Calculated properties

At the rev-vdW-DF2//r2SCAN+rVV10 level, the reaction O-H* + BCl3 → O-BCl2* + HCl (first ligand exchange) on hydroxylated monoclinic HfO$_2$(-111) surface bearing 2.3 terminal OH, 2.3 bridging OH and 2.3 H$_2$O per nm² (simulation cell of area 1.31 nm²) (remark: not checked against measurements; other bonds change too) shows an E(separated products) − E(separated reactants) of -1.53 eV. At the r2SCAN+rVV10 level, a surface O atom (bonded to Si, and to Al of the adsorbate; 1.5 Å below the adsorbate-free surface's top heavy atom) beside reacted AlCl3 (split into AlCl2 (on O) and CH3Cl (with CH3 from the slab, with no bond to the surface)) on (101) surface of α-cristobalite SiO$_2$ with OCH$_3$ at a coverage of 4.9 nm⁻² (θ = 0.61 nm⁻²) (remark: other products may be lower) shows an interatomic distance between bonded O and Si atoms of 1.59 Å and an O–Al(ads) bond length of 1.70 Å.